Within rev-vdW-DF2, the reaction ZrBr4* + AlCl2* → AlBrCl2* + ZrBr3* on Al-terminated D023-ZrAl3(110) is found to have a Zr-Br distance in the transition state (breaking bond) of 3.11 Å, a Br-Al distance in the transition state (forming bond) of 2.55 Å, a magnitude of the transition state's imaginary frequency (rigid slab) of 22 cm-1, a net Bader charge on the adsorbate in the transition state of -1.61 e and a zero-point correction to the forward barrier of -0.01 eV.